Task: estimate the ωB97M-V//PBE0-D3(BJ) result for the gas-phase reaction MoO2HCl → MoO2 + HCl (remark: not checked against measurements; the saddle lies below the separated products; spin-contaminated; the products need a change of spin).
Answer: enthalpy of activation at 298 K (one step) 254.9 kJ/mol, Gibbs free energy of activation at 298 K and 1 bar (one step) 249 kJ/mol, Gibbs free energy of activation at 500 K and 1 bar (one step) 247 kJ/mol and Gibbs free energy of activation at 700 K and 1 bar (one step) 245 kJ/mol